Simulation summary

With DFT (r2SCAN), we obtain for ZrTiNi$_2$Ge$_2$ in Pmn2$_1$ (in the HfZrNi$_2$Ge$_2$ lattice) (remark: doubtful: the average over energy may be far from the value at the Fermi level itself, and can even change the other way) a density of states within about 0.4 eV of the Fermi level of 0.499 states/eV per atom. Calculations on ScU$_3$Cu$_8$Si$_8$ in I4mm ((001) in-plane biaxial strain of +3%) with hybrid DFT (HSE06) yield a density of states within about 0.4 eV of the Fermi level of 0.276 states/eV per atom, a spin polarisation near the Fermi level of 15.33 % and a largest spin moment on one atom of 2.064 μB. With r2SCAN+D3(BJ), we obtain for NbW$_3$S$_4$Se$_4$ in P-6m2 ((0001) in-plane biaxial strain of -1%) a density of states within about 0.4 eV of the Fermi level of 0.220 states/eV per atom, an energy relative to the unstrained cell of 3.413 meV/atom and a mean in-plane stress, positive in tension of -2.713 GPa. With DFT (r2SCAN), we obtain for Pb$_3$SnHg$_2$Te$_6$ in Cmmm a density of states within about 0.4 eV of the Fermi level of 0.305 states/eV per atom. With vdW-DF2, we obtain for Mo$_3$InC$_2$ in P6$_3$/mmc a density of states within about 0.4 eV of the Fermi level of 0.717 states/eV per atom. With HSEsol, we obtain for IrCoNi$_4$Al$_6$ in I4mm a density of states within about 0.4 eV of the Fermi level of 0.302 states/eV per atom. With DFT-PBEsol, we obtain for Au$_3$SbO$_4$ in P-43n a density of states within about 0.4 eV of the Fermi level of 0.572 states/eV per atom. With HISS, we obtain for Fe$_3$In$_2$Si$_4$ in Cmcm a density of states within about 0.4 eV of the Fermi level of 0.131 states/eV per atom. With DFT (LDA), we obtain for V$_2$Ni$_3$Zn in P4/mmm a density of states within about 0.4 eV of the Fermi level of 0.800 states/eV per atom. Calculations on V$_2$MoS$_8$ in Cmm2 (at 1.5 gigapascals) with r2SCAN+D3(BJ) yield a density of states within about 0.4 eV of the Fermi level of 0.313 states/eV per atom. Calculations on Ti$_2$Ru$_2$CoCuAl$_2$ in P-4m2 (67% unlike-species pairs, P-4m2 ordering) with AM05 yield a density of states within about 0.4 eV of the Fermi level of 0.413 states/eV per atom. With hybrid DFT (HSE06), we obtain for MnB2 in P6/mmm a density of states within about 0.4 eV of the Fermi level of 0.066 states/eV per atom and a largest spin moment on one atom of 3.262 μB. When it is measured, the ordered moment is 2.6 μB (for Mn, 77 K). With DFT (r2SCAN), we obtain for Ba$_5$Ga$_5$Sn in P-6m2 ((0001) in-plane biaxial strain of +1.2%) a density of states within about 0.4 eV of the Fermi level of 0.360 states/eV per atom, an energy relative to the unstrained cell of 2.059 meV/atom and a mean in-plane stress, positive in tension of 0.652 GPa. With DFT-PBEsol, we obtain for MnFe$_6$Ge$_6$ in P6/mmm (under uniaxial strain of -2% in the [11-20] direction) a density of states within about 0.4 eV of the Fermi level of 0.862 states/eV per atom, a spin polarisation near the Fermi level of -49.18 %, a largest spin moment on one atom of 3.560 μB, an energy relative to the unstrained cell of 3.751 meV/atom and a uniaxial stress, positive in tension of -4.857 GPa. With r2SCAN+D3(BJ), we obtain for CuV3O8 in C2/m (+1% biaxial strain in the (010) plane) a density of states within about 0.4 eV of the Fermi level of 0.233 states/eV per atom, a spin polarisation near the Fermi level of 16.65 % and a largest spin moment on one atom of 0.783 μB. With hybrid DFT (HSE06), we obtain for Sc4Hf2TlIn in P4/mmm (-0.75% biaxial strain in the (001) plane) a density of states within about 0.4 eV of the Fermi level of 0.770 states/eV per atom, an energy relative to the unstrained cell of 0.664 meV/atom and a mean in-plane stress, positive in tension of -0.595 GPa.